Q: What does r2SCAN+rVV10 give for ZrCuTlTe₂S in Cmcm, #63?
A: The EFG V_zz (S) is 3.20 ×10²¹ V/m², the asymmetry parameter of the electric field gradient at S is 0.06, the magnitude of the S quadrupole coupling constant is 5.37 MHz and the position of the highest-frequency peak in the sulfur NQR spectrum is 2.69 MHz.

Q: What does r2SCAN give for Ta6W5Cr in Immm?
A: The EFG V_zz (Cr) is 0.58 ×10²¹ V/m², the asymmetry parameter of the electric field gradient at Cr is 0.36, the magnitude of the Cr quadrupole coupling constant is 2.12 MHz and the position of the highest-frequency peak in the chromium NQR spectrum is 1.08 MHz.